Within r2SCAN, CuInTb [P-62m] is found to have a volume of 20.9 Å^3/atom.